DFT results

Compound  Symmetry  Case  Method  Remark  Result
Hf4Nb2TiC7  Imm2  -  DFT-HSE06  -  density of states within about 0.4 eV of the Fermi level 0.191 states/eV per atom
SeO2  Pmc2_1  P dopant on a Se site (site 2 of 2), 1 in every 8 substituted  DFT (LDA)  -  net spin moment of the cell 1 μB; largest spin moment on one atom 0.244 μB
Ca3Ag2Zn  Cmmm  -  DFT-PBEsol  -  lattice constant a 5.104 Å; lattice constant b 15.34 Å; lattice constant c 3.668 Å; density 4.641 g/cm³; mean distance to the nearest neighbour 3.139 Å; shortest distance between two atoms 3.136 Å
PoHgSe2  C2/m  two-dimensional (2D) nanosheet, thickness of 4 layers  revTPSS  -  electron affinity 4.38 eV
BaAgF5  P-1  neutral F vacancy (site 2 of 5), 28-atom cell, from the pure elements  r2SCAN+D3(BJ)  -  defect formation energy 2.16 eV
Cs2CaSe2  C2/c  S dopant on a Se site, 1 in every 12 substituted  HISS  -  computed widest gap near the Fermi level 3.429 eV; computed gap between filled and empty levels 3.429 eV
Mo2Ga2C  P6_3/mmc  Al dopant on a Mo site, 1 in every 16 substituted  r2SCAN+D3(BJ)-ATM  doubtful  substitution energy 0.87 eV
ThSi2-type YSi2  I41/amd  Ag substituting for Si, 5% Ag  DFT-HSE06  -  density of states within about 0.4 eV of the Fermi level 0.337 states/eV per atom